{"formula": "proton attached to O at the 180° (10-10) domain boundary in wurtzite-type ZnO", "case": "IDB* zigzag wall, q = +1, 101 Å² of wall per defect", "xc": "PBEsol on r²SCAN+rVV10 geometries", "remark": "not checked against measurements; the defect partly reverses its neighbours; uncorrected for its images' field, which can attract the wall", "binding energy between defect and domain wall, E_b > 0 for attraction [eV]": 0.351, "absolute difference in defect energy between the two domains [eV]": 0.000}
{"formula": "HBr on non-crystalline SiO2 with 4.1 F per nm²", "case": "molecularly adsorbed at 0.69 per nm²", "xc": "RPBE-D3//r²SCAN+rVV10", "remark": "not checked against measurements; one small patch, and a learned potential made the glass; the surface is metastable, as it has a lower form", "adsorbate binding energy E_b (more negative = stronger binding) [eV]": -0.28}
{"formula": "a-HfO2 on a-InGaZnO4", "case": "Ga atom (bonded to 4 O at 1.83 to 1.85 Å; 5.9 Å into the amorphous InGaZnO4 from the interface) in a stack", "xc": "HSE", "remark": "one small model of the interface", "gallium partial atomic charge (IAO scheme, ground state) [e]": 1.03}
{"formula": "amorphous indium-gallium oxide (3:1 In:Ga)", "case": "In atom (bonded to 4 O; 3.08 Å from the defect) at an O vacancy holding one H (charge -1; as H on metal; the missing O was bonded to 3 In and 1 Ga; nearest metals In at 2.1 Å, Ga at 2.2 Å, In at 2.5 Å, In at 2.7 Å and In at 3.7 Å)", "xc": "LAK on r²SCAN geometries", "remark": "such values missed their lab check, which had only other elements; a learned potential made the glass; it may ionize in a larger cell; metals trap two of the electrons, and in HSE06 such forms are almost never as stable as charge +1", "indium-115 quadrupolar coupling C_Q [MHz]": -230}